Computed values

formula	symmetry	system	method	calculated E_gap [eV]
Y₃Cu₄Si₂	C2/m	-	HSE	0.00
TiVGe	P4/nmm	(001) surface, 7.0 Å film	r2SCAN+SOC	0.00
Ba₂MgAu	R3m	(112̄0) surface plane, d_slab = 9.5 Å	HSE	0.00
NbTi2C3	P-3m1	(10-10) surface, 13.3 Å film	HSEsol	0.00
ZrSnPtSe₄S₂	Cm	-	r2SCANh	1.43
TaRh₃	P6₃/mmc	(0001) surface plane, d_slab = 4.4 Å	PBEsol+DMFT	0.00
ordered Cd₀.₈Zn₀.₂S	Imm2	(100) surface plane, d_slab = 4.0 Å	r²SCAN	2.61
V₂Fe₃Si	P6₃/mmc	(101̄0) surface plane, d_slab = 8.0 Å	PBEsol+DMFT	0.00
PtSeTe	P2₁/m	-	r²SCAN	0.00
InGaTe3	C2	-	HISS+SOC	1.28
YAlO3	Pmc21	(110) surface, 11.8 Å film	HSE	5.21
Sc₂RuGeSi	C2/m	-	HSE	0.00
potassium hexachloroniobate(IV) (K₂NbCl₆)	P3̄m1	-	OFR2	0.00
MgRu₂Sn₂	P4/mbm	(100) surface plane, d_slab = 7.4 Å	TM	0.00
Mg₅Ag₄Cu	P4/mmm	(101) surface plane, d_slab = 12.6 Å	HSE12s	0.00
TbNi2B2C	I4/mmm	(100) surface, 5.2 Å film	HSE12	0.00